Simulation summary

formula	symmetry	functional	calculated E_g [eV]
Hf3Lu2N6	No. 12	HSE	1.40
Ca3O12Te2Zn3	No. 230	HSE	4.23
As2Be2Ca	No. 139	HSE	1.13
Ga4Ge3N10Zn3	No. 1	HSE	3.16
CaMgTe2	No. 227	DD-r²SCANH with spin-orbit coupling	2.72
FeTaO4	P2/c	HSE	4.05
AlSc2Se4Si	No. 164	HSE	0.92
CaN7OY6Zr	No. 123	r²SCAN+rVV10	0.00